- Co2Pt5RuSi8 (Cm, monoclinic): MACE-MPA-0 (machine-learned potential) bulk modulus B0 190 GPa